DFT results

Q: What does DFT (r2SCAN) give for a neutral Rb vacancy (V_{Rb}) in Mg4RbSb3 in R-3m (32-atom cell)?
A: The mean outward displacement of first-shell atoms from the defect site is 0.000 Å and the maximum atomic displacement in the host lattice is 0.068 Å.